Computed values

Crystal  Symmetry  Functional  Result
C14H18I2N2  P2_1/c  r²SCAN+rVV10  average volume of carbon atoms by Bader partitioning 10.2 Å3; average volume of hydrogen atoms by Bader partitioning 6.3 Å3; average volume of nitrogen atoms by Bader partitioning 10.8 Å3; average volume of iodine atoms by Bader partitioning 56.8 Å3
Ni2PtS6  C2/m  r²SCAN+rVV10  bulk-to-shear modulus ratio 1.91; vl 3.98 km/s; shear wave velocity 2.21 km/s; average acoustic velocity 2.46 km/s; Debye characteristic temperature 279 K; minimum lattice thermal conductivity 0.68 W m⁻¹ K⁻¹
YLaTeO6  P-31c  r²SCAN shifted to the HSE06 gap  n(0) 1.86; high-frequency dielectric constant ε∞ 3.47; 589 nm refractive index 1.89; Δn(λ → ∞) 0.059; optical birefringence at 589 nm 0.062; Vd 44
V4MoSn  Cmmm  DFT-r2SCAN  V 3d PDOS per atom integrated over occupied states 4.0; vanadium 3d band centre (filled states only, Fermi level at zero) -1.59 eV; Mo 4d PDOS per atom integrated over occupied states 5.4; molybdenum 4d band centre (filled states only, Fermi level at zero) -2.22 eV; Sn 5s PDOS per atom integrated over occupied states 1.3; tin 5s band centre (filled states only, Fermi level at zero) -8.78 eV
Al2Ir2CoFeV2  P-4m2  DFT-r2SCAN  Co–Al nearest-neighbor distance 2.55 Å; Ir–Al nearest-neighbor distance 2.55 Å; V–Fe nearest-neighbor distance 2.55 Å; V–Ir nearest-neighbor distance 2.55 Å
RhCuKBr6  C2  r²SCAN+rVV10  mh* at 8° from [10−1] 5.0 m₀; effective mass of holes in the b direction 7.3 m₀; mh* at 2° from [101] 11 m₀
PrOs2Si2  I4/mmm  DFT-r2SCAN  Fermi-level DOS projected onto Pr 5d orbitals (per eV per Pr atom) 0.50; Fermi-level DOS projected onto Os 5d orbitals (per eV per Os atom) 0.62; Fermi-level DOS projected onto Si 3p orbitals (per eV per Si atom) 0.15
BiGa2AlO6  C2/c  DFT-r2SCAN  energy above hull (E_hull) 117 meV/atom; cohesion energy 4.96 eV per atom; density ρ 5.79 g/cm^3; formation energy E_f calculated with spin–orbit coupling (SOC) -2.045 eV per atom
RhCaGeSi2  I4mm  DFT-r2SCAN  plasma frequency 4.28 eV; square root of the mean-square Fermi velocity 5.78 ×10⁵ m/s; bulk resistivity × electron mean free path 16.6 ×10⁻¹⁶ Ω m²; ωp,min 4.17 eV; maximum plasma frequency 4.48 eV; product of bulk resistivity and mean free path (ρ0λ) along the optimal axis 16.0 ×10⁻¹⁶ Ω m²
CdHgTe2  Cm  r²SCAN + SOC  r2SCAN band gap with spin-orbit coupling 0.10 eV
Ru12Ca2P7  P-6  DFT-r2SCAN  unscreened plasma energy of the conduction electrons 1.74 eV; lowest of the three principal unscreened plasma energies 1.15 eV; ħω of the lowest plasmon 21.61 eV; solar absorptance αs (opaque) 45 %; luminous transmittance of a 10 nm thick film 21 %; hyperbolic bandwidth 0.00 eV
IrZrP  P2_1/m  DFT-r2SCAN  reflectivity for light of wavelength 450 nm 50 %; reflectivity for light of wavelength 550 nm 51 %; reflectivity for light of wavelength 633 nm 52 %; reflectivity for light of wavelength 650 nm 52 %